Simulation summary

Compound	Case	Functional	Magnetic moment [μ_B/atom]
Mn1 Si2	(001)-cut slab, about 15 Å thick, with Sn for the outermost Si	LDA	0.1